Simulation summary

r2SCAN meta-GGA gives Pt$_3$PdGe$_2$Si$_2$ (Pm) (-0.8% strain applied along the [001] axis) an a-axis length of 5.704 Å, a cell parameter along the b axis of 3.644 Å, a c-axis length of 6.041 Å, a ρ of 11.81 g/cm^3, an average distance from each atom to its closest neighbor of 2.434 Å and a shortest center-to-vertex distance in the Ge coordination polyhedron of 2.480 Å.
DFT (PBEsol) predicts that PtNi$_3$GeSi$_3$ (Pm) (P = 4 GPa) has an a-axis length of 5.232 Å, a cell parameter along the b axis of 3.414 Å, a c-axis length of 5.679 Å, a ρ of 8.644 g/cm^3, an average distance from each atom to its closest neighbor of 2.305 Å and a shortest center-to-vertex distance in the Ni coordination polyhedron of 2.279 Å.
DFT (PBEsol) predicts that Ti3C2Ge (P63/mmc) has an a-axis length of 3.067 Å, a c-axis length of 17.71 Å, a ρ of 5.529 g/cm^3, an average distance from each atom to its closest neighbor of 2.202 Å, a shortest center-to-vertex distance in the Ge coordination polyhedron of 2.729 Å and a largest Ge–ligand distance in the first coordination shell of 3.067 Å. As measured, it has a = 3.07, c = 17.76 Å and a density of 5.55 g/cm³ (theoretical density from lattice parameters).
DFT (PBEsol) predicts that ZnSnAsSb (R3m) (-2% uniaxial strain along [1-100]) has an a-axis length of 4.203 Å, a c-axis length of 21.25 Å, a ρ of 5.756 g/cm^3, an average distance from each atom to its closest neighbor of 2.571 Å, a shortest center-to-vertex distance in the As coordination polyhedron of 2.459 Å and a largest As–ligand distance in the first coordination shell of 2.592 Å.
r2SCAN meta-GGA gives ZrNb$_5$CN$_5$ (P3m1) an a-axis length of 3.021 Å, a c-axis length of 16.66 Å, a ρ of 8.043 g/cm^3 and an average distance from each atom to its closest neighbor of 2.204 Å.
DFT (PBE) gives NbV (Cmmm) an a-axis length of 3.209 Å, a cell parameter along the b axis of 4.637 Å, a c-axis length of 4.273 Å, a ρ of 7.513 g/cm^3, an average distance from each atom to its closest neighbor of 2.672 Å and a shortest center-to-vertex distance in the Nb coordination polyhedron of 2.672 Å.
DFT (PBEsol) gives ordered Mg$_{0.5}$Zn$_{0.5}$O (P$\bar{4}$m2) an a-axis length of 3.252 Å, a c-axis length of 4.482 Å, a ρ of 4.264 g/cm^3, an average distance from each atom to its closest neighbor of 1.971 Å and a shortest interatomic distance involving Zn of 1.982 Å.
DFT (PBE) predicts that rhombohedral CsGeCl$_3$ (R3m) (biaxially strained by +0.75% in the (0001) plane) has an a-axis length of 7.798 Å, a c-axis length of 9.653 Å, a ρ of 3.057 g/cm^3, an average distance from each atom to its closest neighbor of 2.707 Å, a shortest center-to-vertex distance in the Cs coordination polyhedron of 3.906 Å and a largest Cs–ligand distance in the first coordination shell of 3.966 Å. Experimentally, unstrained CsGeCl3 (hexagonal) has a density of 3.15 g/cm³ (298 K).
r2SCAN meta-GGA predicts that Nb$_2$RuCu (P4/mmm) has an a-axis length of 3.008 Å, a c-axis length of 6.831 Å, a ρ of 9.418 g/cm^3 and an average distance from each atom to its closest neighbor of 2.723 Å.
PBE+D3(BJ) predicts that ScNbPS2 (R3m) has an a-axis length of 3.503 Å, a c-axis length of 26.21 Å, a ρ of 4.165 g/cm^3, an average distance from each atom to its closest neighbor of 2.484 Å, a shortest center-to-vertex distance in the P coordination polyhedron of 2.524 Å and a largest P–ligand distance in the first coordination shell of 2.654 Å.
DFT (PBE) gives Sn3Si2GeO12 (P2) (at 2.5 GPa) an a-axis length of 5.848 Å, a cell parameter along the b axis of 5.149 Å, a c-axis length of 8.372 Å, a ρ of 4.491 g/cm^3 and an average distance from each atom to its closest neighbor of 1.749 Å.
DFT (PBE) gives InGaAs2 (Cm) an a-axis length of 21.97 Å, a cell parameter along the b axis of 4.225 Å, a c-axis length of 7.315 Å, a ρ of 5.204 g/cm^3, an average distance from each atom to its closest neighbor of 2.537 Å and a lattice parameter β (conventional cell) of 109.4 °.
DFT (PBEsol) gives K$_2$Sb$_2$HfS$_6$ (P$\bar{3}$) an a-axis length of 6.762 Å, a c-axis length of 7.316 Å, a ρ of 3.969 g/cm^3 and an average distance from each atom to its closest neighbor of 2.671 Å.
DFT-LDA predicts that Tl$_3$Pb (P6$_3$/mmc) has an a-axis length of 6.750 Å, a c-axis length of 5.581 Å, a ρ of 12.37 g/cm^3 and an average distance from each atom to its closest neighbor of 3.363 Å.
DFT (PBE) predicts that ordered Ta$_{0.5}$Nb$_{0.5}$N (Pmm2) (biaxially strained by +1% in the (010) plane) has an a-axis length of 2.920 Å, a cell parameter along the b axis of 2.941 Å, a c-axis length of 5.171 Å, a ρ of 11.29 g/cm^3, an average distance from each atom to its closest neighbor of 2.242 Å and a shortest center-to-vertex distance in the Nb coordination polyhedron of 2.250 Å.
rVV10 gives Co₂AsBr (P3m1, #156) (at 4 GPa) an a-axis length of 3.560 Å, a ρ of 6.190 g/cm^3, an average distance from each atom to its closest neighbor of 2.347 Å and a Co-site bond length averaged over the 7 nearest neighbours of 2.460 Å.
DFT (PBEsol) gives ordered LiCl$_{0.75}$Br$_{0.25}$ (C2/m) (biaxially strained by -1.5% in the (001) plane) an a-axis length of 11.89 Å, a cell parameter along the b axis of 3.589 Å, a c-axis length of 6.375 Å, a ρ of 2.650 g/cm^3, an average distance from each atom to its closest neighbor of 2.510 Å and a shortest center-to-vertex distance in the Br coordination polyhedron of 2.617 Å.
DFT (PBE) gives ordered Cd$_{0.5}$Zn$_{0.5}$O (P3m1) (biaxially strained by +2.25% in the (0001) plane) an a-axis length of 3.507 Å, a c-axis length of 5.555 Å, a ρ of 5.887 g/cm^3, an average distance from each atom to its closest neighbor of 2.056 Å, a shortest center-to-vertex distance in the Zn coordination polyhedron of 1.975 Å and a largest Zn–ligand distance in the first coordination shell of 2.092 Å.
DFT (PBE) predicts that ScGeSbTe$_4$ (I$\bar{4}$m2) (biaxially strained by -0.75% in the (001) plane) has an a-axis length of 5.988 Å, a c-axis length of 11.93 Å, a ρ of 5.819 g/cm^3, an average distance from each atom to its closest neighbor of 2.958 Å, a shortest center-to-vertex distance in the Sc coordination polyhedron of 2.908 Å and a largest Sc–ligand distance in the first coordination shell of 2.994 Å.
DFT (PBEsol) predicts that Sr$_2$ZrNbO$_6$ (Amm2) (P = 2 GPa) has an a-axis length of 8.125 Å, a cell parameter along the b axis of 5.743 Å, a c-axis length of 5.743 Å, a ρ of 5.642 g/cm^3, an average distance from each atom to its closest neighbor of 2.182 Å and a Nb-site bond length averaged over the 6 nearest neighbours of 2.016 Å.
r2SCAN meta-GGA predicts that Hf3ZrN4 (C2/m) (-3% uniaxial strain along [010]) has an a-axis length of 10.75 Å, a cell parameter along the b axis of 3.105 Å, a c-axis length of 5.597 Å, a ρ of 12.34 g/cm^3, an average distance from each atom to its closest neighbor of 2.235 Å and a shortest center-to-vertex distance in the N coordination polyhedron of 2.214 Å.
PBE+D3(BJ) gives TaMoS$_4$ (P$\bar{6}$m2) (biaxially strained by +2.4% in the (0001) plane) an a-axis length of 3.306 Å, a c-axis length of 11.92 Å, a ρ of 5.963 g/cm^3, an average distance from each atom to its closest neighbor of 2.453 Å, a shortest center-to-vertex distance in the Ta coordination polyhedron of 2.469 Å and a largest Ta–ligand distance in the first coordination shell of 2.469 Å.
DFT (PBE) predicts that L12 Pt$_3$Sn (P = 6 GPa) has an a-axis length of 4.023 Å, a ρ of 17.96 g/cm^3, an average distance from each atom to its closest neighbor of 2.845 Å, a shortest center-to-vertex distance in the Pt coordination polyhedron of 2.845 Å, a largest Pt–ligand distance in the first coordination shell of 2.845 Å and a volume change of -2.760 %. Experiment gives Pt3Sn (cP4, Pm-3m) at ambient pressure a = 3.99 Å.
r2SCAN meta-GGA gives Pb5S4Se (C2/m) (+3% biaxial strain in the (001) plane) an a-axis length of 14.53 Å, a cell parameter along the b axis of 4.381 Å, a c-axis length of 10.21 Å, a ρ of 7.307 g/cm^3, an average distance from each atom to its closest neighbor of 2.994 Å and a shortest center-to-vertex distance in the S coordination polyhedron of 2.976 Å.
PBE+D3(BJ) predicts that 1T-HfSe$_2$ (P = 1 GPa) has an a-axis length of 3.695 Å, a c-axis length of 5.973 Å, a ρ of 7.908 g/cm^3, an average distance from each atom to its closest neighbor of 2.662 Å, a shortest center-to-vertex distance in the Se coordination polyhedron of 2.662 Å and a largest Se–ligand distance in the first coordination shell of 2.662 Å. Measurements on HfSe2 (CdI2 type, P-3m1) at ambient pressure find a = 3.741 Å. Measurements on HfSe2 (P-3m1) at ambient pressure find a density of 7.46 g/cm³.
DFT (PBE) gives CuIn2Se3Br (P1) (+1% uniaxial strain along [100]) an a-axis length of 5.924 Å, a cell parameter along the b axis of 5.955 Å, a c-axis length of 7.127 Å, a ρ of 4.896 g/cm^3, an average distance from each atom to its closest neighbor of 2.500 Å and a shortest center-to-vertex distance in the Br coordination polyhedron of 2.745 Å.
PBE+U gives Gd$_2$Ni$_3$Ge$_5$ (Ibam) an a-axis length of 9.786 Å, a cell parameter along the b axis of 11.68 Å and a c-axis length of 5.921 Å.
DFT (PBEsol) predicts that InGaPSb (P3m1) (biaxially strained by +2.4% in the (0001) plane) has an a-axis length of 4.326 Å, a c-axis length of 6.888 Å, a ρ of 5.016 g/cm^3, an average distance from each atom to its closest neighbor of 2.506 Å, a shortest center-to-vertex distance in the Sb coordination polyhedron of 2.657 Å and a largest Sb–ligand distance in the first coordination shell of 2.828 Å.
DFT (PBE) predicts that Na2CO3 (P63/mmc) (+3% biaxial strain in the (0001) plane) has an a-axis length of 5.431 Å, a c-axis length of 6.159 Å, a ρ of 2.238 g/cm^3, an average distance from each atom to its closest neighbor of 1.721 Å, a shortest center-to-vertex distance in the C coordination polyhedron of 1.301 Å and a largest C–ligand distance in the first coordination shell of 1.301 Å. In experiments on unstrained Na2CO3 (C2/m), the density is 2.5 g/cm³ (298 K). In experiments on unstrained Na2CO3 (α, Na2SO4(I) type, P63/mmc), a = 5.22, c = 6.75 Å (high-temperature hexagonal phase).
DFT (PBE) gives Ni$_8$CN (P4/mmm) (ferromagnetically ordered) an a-axis length of 3.736 Å, a c-axis length of 7.462 Å, a ρ of 7.902 g/cm^3 and an average distance from each atom to its closest neighbor of 2.014 Å.
PBE+D3(BJ) gives W$_3$ZrSe$_8$ (Pmm2) an a-axis length of 3.349 Å, a cell parameter along the b axis of 12.69 Å, a c-axis length of 5.845 Å, a ρ of 8.517 g/cm^3, an average distance from each atom to its closest neighbor of 2.556 Å and a shortest center-to-vertex distance in the Se coordination polyhedron of 2.543 Å.
PBE+D3(BJ) predicts that VSn$_2$S$_6$ (P$\bar{3}$m1) (-2% strain applied along the [11$\bar{2}$0] axis) has an a-axis length of 3.541 Å, a c-axis length of 17.11 Å, a ρ of 4.348 g/cm^3, an average distance from each atom to its closest neighbor of 2.495 Å, a shortest center-to-vertex distance in the S coordination polyhedron of 2.410 Å and a largest S–ligand distance in the first coordination shell of 2.556 Å.